Calculated properties

[r²SCAN with HSE06 band edges] cubic boron arsenide (space group #216), Ir dopant on a B site (IrB) (remark: spin-orbit coupling matters here, and is left out; less sure for a partly filled d or f shell; a charge may not be stable): ε(2+/1+) − Ev = 0.15 eV, Ec − ε(2+/1+) = 1.68 eV
[G0W0@r²SCAN + r²SCAN relaxation energies] luzonite Ga3AlAs4, H dopant on an As site (HAs), an ordered alloy (remark: not converged with the cell's size; not checked against measurements): ε(2+/0) − Ev = 0.71 eV, ε(0/2-) − Ev = 1.31 eV
[r²SCAN with HSE06 band edges] Al7BN8 (space group Cm), Ce on B's site, an ordered alloy (remark: less sure for a partly filled d or f shell; the host's gap may be too narrow; not checked against measurements): ε(1+/0) − Ev = 2.58 eV, donor ionization energy (1+/0) = 2.50 eV
[DD-r²SCAN] 4H-silicon carbide (space group #186), N-N pair (N_i–N_C), on the quasi-cubic site of C, net spin 1 μB at charge +1 and 0 μB at charge 0, in a metastable form at charge 0 (remark: it has rearranged away from the named sites): ε(1+/0) − Ev = 1.73 eV, donor ionization energy (1+/0) = 1.78 eV
[HISS] alpha-quartz silica, vacancy-Mg pair (VO–MgSi), net spin 1 μB at charge +1 and 0 μB at charge 0 (remark: this method missed its lab check): ε(1+/0) − Ev = 2.00 eV, donor ionization energy (1+/0) = 6.98 eV
[DD-RSH-CAM + a hydrogenic model with r²SCAN's band mass] In3AlAs4 (space group #215), Te dopant on an As site (TeAs), an ordered alloy (remark: spin-orbit coupling matters here, and is left out; this method missed its lab check): ε(1+/0) − Ev = 1.15 eV, donor ionization energy (1+/0) = 0.00 eV
[DFT (r2SCAN)] beta-gallium oxide (space group #12), H-Fe pair (H_i–Fe_Ga), in its lowest form at each charge (remark: the pair may not be bound; not checked against measurements): ε(2+/1+) − Ev = 0.16 eV, shift per unit pressure of the (+2/+1) defect level measured from the valence band edge, ET − EV = 13 meV/GPa, shift per unit pressure of the (+2/+1) trap depth measured from the conduction band edge, EC − ET = 32 meV/GPa
[r²SCAN with HSE06 band edges + a hydrogenic model with r²SCAN's band mass] Ga3AlP4 (space group P-43m), Zn on Ga's site, an ordered alloy (remark: this method missed its lab check): acceptor ionization energy (0/1-) = 0.08 eV, Ec − ε(0/1-) = 2.21 eV
[hybrid DFT (HSE06)] alpha-alumina (space group #167), Pt dopant on an Al site (PtAl), net spin 0 μB at charge +1 and 1 μB at charge 0: ε(1+/0) − Ev = 4.09 eV, donor ionization energy (1+/0) = 4.02 eV
[DD-r²SCAN] beta-silicon nitride, Ge-B pair (GeSi–BSi), in its lowest form at each charge (remark: not checked against measurements): acceptor ionization energy (0/1-) = 1.43 eV, shift per unit pressure of the (0/-1) defect level measured from the valence band edge, ET − EV = -3 meV/GPa, shift per unit pressure of the (0/-1) trap depth measured from the conduction band edge, EC − ET = 17 meV/GPa
[r²SCAN+rVV10 on r²SCAN geometries] Ir interstitial in a-Ga2O3, mean over cells' lowest sites (remark: not checked against measurements; a learned potential made the glass; charge or spin leaves the guest in some cells): ε(1+/1-) − Ev = 2.52 eV
[r²SCAN with HSE06 band edges] MgZn3Se4 (space group P-43m), Co on Zn's site, an ordered alloy (remark: not converged with the cell's size; less sure for a partly filled d or f shell; a charge may not be stable; the host's gap may be too narrow; this method missed its lab check): ε(1+/0) − Ev = 0.06 eV, donor ionization energy (1+/0) = 2.58 eV